DFT results

With PBEsol ΔSCF on r2SCAN+rVV10 geometries, we obtain for a surface O atom (bonded to 3 Ga; 2.8 Å below the surface's top heavy atom) of clean amorphous InGaZnO$_4$ surface (remark: its lab check passed, but had no case like this; one small patch, and a learned potential made the glass) an O 1s BE (vs. E$_{vac}$, one-point calibration to experiment) of 536.08 eV and an O 1s chemical shift referenced to the substrate's own O 1s line of -0.01 eV.
Calculations on SiHI$_2$* decomposition to SiHI* + I* on the Si termination of C49-TiSi$_2$(021) in the a < c < b cell setting with optB88-vdW//rev-vdW-DF2 (remark: the same calculation in rev-vdW-DF2 missed its lab check; the surface itself rearranges; the saddle has no imaginary mode on a rigid slab) yield a reaction barrier measured from the adsorbed reactant of 0.02 eV.
With PBEsol, we obtain for O atoms dispersed at random in the lattice interstices of hexagonal TaSi$_2$ (space group No. 180) (5.8 defects per 100 lattice sites) (remark: the interstitials may not be on their most stable site) a closest O···O contact of 2.32 Å, a minimum O–Ta nearest-neighbor distance of 2.03 Å, a minimum O–Si nearest-neighbor distance of 1.66 Å, a closest Ta···Ta contact of 2.96 Å, a minimum Ta–Si nearest-neighbor distance of 2.47 Å and a closest Si···Si contact of 2.37 Å.
Calculations on a single Cu adatom at an A step (with a square microfacet), with Ta in every second site of its edge, of Cu(111) with transition-state theory on PBEsol with r2SCAN+rVV10's prefactor (remark: the same calculation in r2SCAN+rVV10 missed its lab check on barriers; the added element's arrangement is assumed) yield a jump rate per path over the step edge to the lower terrace at 25 °C of 1.4e+06 s⁻¹, a jump rate per path over the step edge to the lower terrace at 100 °C of 2.6e+07 s⁻¹, a jump rate per path over the step edge to the lower terrace at 250 °C of 7e+08 s⁻¹ and a jump rate per path over the step edge to the lower terrace at 400 °C of 4.4e+09 s⁻¹.
With ωB97M-V/SMD//B3LYP-D4 with 12 explicit outer waters and a learned potential's vibrations, we obtain for the aqueous conversion of [Zn(C2H3N4)(H2O)5]⁺ (octahedral, singlet, ligand bound by 1 ring N) to [Zn(C2H4N4)(OH)(H2O)3]⁺ (trigonal bipyramidal, singlet, ligand bound by 1 ring N, protonated at ring N) (balanced by liquid water; ligand, in any protonation state: 3-amino-1,2,4-triazole) (remark: not checked against measurements; unsure by about 10 kJ/mol) a standard Gibbs energy change (ΔG°, 25 °C) of 5.0 kJ mol⁻¹.
With rev-vdW-DF2, we obtain for dissociation of adsorbed PH$_3$ into PH$_2$* and H* on Si-terminated CoSi$_2$(111) (remark: this method missed its lab check) a reaction barrier measured from the adsorbed reactant of 0.90 eV and a transition-state energy referenced to the vapor-phase reactant of -0.36 eV.
With HSE06 on r2SCAN geometries, we obtain for bulk SiGe (F-43m) in which 3.7% of the silicon sites are occupied by carbon (impurity density 8.7×10²⁰ cm⁻³) (ordered alloy, periodically repeated neutral dopants, lattice constants fixed at the undoped r2SCAN values, no SOC) (remark: not checked against measurements) a ΔE$_V$ on doping (host-core aligned) of -0.004 eV, a Bloch character retained by the valence band edge of 97 %, a C character at the top of the valence band of 1.4 %, a conduction-band shift ΔE$_c$ relative to the undoped crystal, aligned at the host cores of -0.006 eV, an unfolded spectral weight of the conduction band minimum of 85 % and a C contribution to the conduction band minimum of 4.5 %.
Calculations on In adatom on a free-standing 1T-PtSe$_2$ monolayer with a nearest-neighbour Se divacancy across the layer, one vacancy in the top and one in the bottom face with HSE06+rVV10 on r2SCAN+rVV10 geometries (remark: the same calculation in r2SCAN+rVV10 missed its lab check; may not be converged) yield an E$_b$ at the lowest-energy site, relative to the free atom (positive = bound) of 3.67 eV, a saddle-point energy for passing through, measured from the free-atom limit of -2.71 eV, an energy of the most strongly bound site measured from the adatom state on the pristine sheet of -1.96 eV and a saddle-point energy for permeation through the sheet, relative to an adatom on the pristine sheet of -0.99 eV.
With r2SCAN, we obtain for an O atom (bonded to 1 Ga and 2 Zn; 3.38 Å from the defect) at an O vacancy holding one H (charge -1; as H on metal; the missing O was bonded to 2 Ga and 1 Zn; nearest metals Ga at 1.9 Å, Zn at 1.9 Å, Ga at 2.4 Å, Zn at 3.2 Å and Ga at 3.3 Å) in amorphous Ga-Zn mixed oxide with a molar Ga-to-Zn ratio of 1:1 (remark: such values missed their lab check; a learned potential made the glass; metals trap two of the electrons, and in HSE06 such forms are almost never as stable as charge +1) a ¹⁷O quadrupolar coupling constant C_Q of 5.57 MHz and a η$_Q$ of 0.54.
With RPBE-D3//r2SCAN+rVV10, we obtain for SiH2I2 adsorbed on hydroxylated wurtzite ZnO(10-10), with 3.0 terminal OH, 3.0 bridging OH and 3.0 H2O per nm² (coverage 0.75 per nm², reacted: split into SiOH3I (with OH from the surface, unbound) and I (on Zn), 1 I-Si bond opened) (remark: not checked against measurements; other products may be lower) a reactive adsorption energy relative to the gas-phase molecule (negative = exothermic) of -1.74 eV.
With ωB97M(2) with measured sublimation enthalpies, we obtain for the reaction Rh(C2H4)2(acac)(g) + 7 O2(g) → Rh(s) + 7 CO2(g) + 2 CO(g) + 15/2 H2(g) (acac: acetylacetonate) (remark: the same calculation in ωB97M-V missed its lab check) a ΔH(298 K) of reaction of -27.48 eV.
With transition-state theory with Eckart tunneling on ωB97M-V//ωB97X-D3(BJ), we obtain for the gas-phase reaction MoOF4 + SiCl(OSiH3)3 → Mo(OSi(OSiH3)3)ClF4 (second reactant: a molecular model of a chloride; surface modeled: silica) (remark: not checked against measurements) a log10 per-collision reaction probability (HPL, 100 °C) of -24.3, a log10 per-collision reaction probability (HPL, 200 °C) of -20.7, a log10 per-collision reaction probability (HPL, 300 °C) of -18.3 and a log10 per-collision reaction probability (HPL, 400 °C) of -16.6.
Calculations on RuO(CH2CHCHCH2) adsorbed on Ru(0001) with RPBE//rev-vdW-DF2 (remark: the same calculation in rev-vdW-DF2 missed its lab check) yield a formation energy taking Ru(s), CH$_4$(g), H$_2$O(g) and H$_2$(g) as the reference states of 5.32 eV.
Calculations on the gas-phase dissociation Sn(CH2tBu)Cl3⁺ → SnCl3⁺ + CH2tBu with ωB97M-V//ωB97X-D3(BJ) (remark: not checked against measurements; the ion is at best metastable) yield an energy of dissociation at 0 K of 1.91 eV.
Calculations on polar o-Hf$_{0.5}$Zr$_{0.5}$O$_2$ with 6.25% of the cations replaced by Y and 1.56% of the O sites left vacant as compensation (film orientation (111), +1% biaxial strain, Hf$_{15}$Zr$_{15}$Y$_2$O$_{63}$ simulation cell, one quasi-random structure) with r2SCAN (remark: not checked against measurements) yield an a-axis lattice parameter of 5.295 Å, a cell parameter b of 5.089 Å and a c-axis lattice parameter of 5.126 Å.
With ωB97M-V//PBE0-D3(BJ), we obtain for the gas-phase reaction SnMe3(SiH3) → SnMe2(SiH3) + Me a bond dissociation enthalpy, ΔH_298 of 285.4 kJ mol⁻¹, a free energy change ΔG for the reaction at 298 K, 1 bar of 236 kJ mol⁻¹, a free energy change ΔG for the reaction at 500 K, 1 bar of 202 kJ mol⁻¹ and a free energy change ΔG for the reaction at 700 K, 1 bar of 168 kJ mol⁻¹.